amorphous SiO2 with 4.1 OH/nm², reaction O-H* + HfCl4 → O-HfCl3* + HCl at a full inhibitor layer of bis(dimethylamino)dimethylsilane (bound by SiMe2(NMe2)2 + H* → SiC4H12N* + C2H7N; 2.1 per nm²), less one molecule per cell,, 1.45 nm² slab cell, gas phase at 10 Pa
functional: transition-state theory on HSE06-D3(BJ)//r2SCAN+rVV10
remark: not checked against measurements; an unconfirmed saddle; one patch of a glass that a learned potential made; the reference layer relaxed to a lower form; the slab has a lower form; with estimated vibrations
kB T² d ln k/dT for the reaction from the adsorbed state at 250 °C: 0.71 eV
log10 k_fwd (k_fwd in s⁻¹, adsorbed reactant) at 250 °C: 6.2
log10 of the reactive sticking probability at 250 °C: -0.4

gas-phase reaction AsH2(tBu) → AsH(tBu) + H
functional: a collision-limit estimate on r2SCAN-D4//PBE0-D3(BJ)
remark: not checked against measurements
upper-bound log10 k(p→∞) at 200 °C, with k in s⁻¹: -16.4
upper-bound log10 k(p→∞) at 300 °C, with k in s⁻¹: -10.6
upper-bound log10 k(p→∞) at 400 °C, with k in s⁻¹: -6.5

β-Si3N4(0001) with 6.0 F and 6.0 NH per nm², recoil ejection of NH from the surface, kick 50° from the outward normal at a random open azimuth to the group NH as a whole, which has 2 N-Si bonds to the surface and whose N lies 1.32 Å below the highest atom, 1.50 nm² cell at 0 K, one trajectory after a recoil of 11.63 eV
functional: r2SCAN molecular dynamics
maximum atomic displacement in the slab as the NH clears the surface: 1.58 Å

B at the W(001)/TiN(001) coincidence interface, lowest-energy interstitial site, 1 solute per 0.80 nm², 8:9 surface-cell coincidence, twist 45°, TiN strain -0.2% and -0.2%
functional: r2SCAN
remark: not checked against measurements; an idealized interface, with no sites tried inside the TiN
solute segregation energy, referenced to an interstitial site in bulk W (negative values favour segregation): -4.18 eV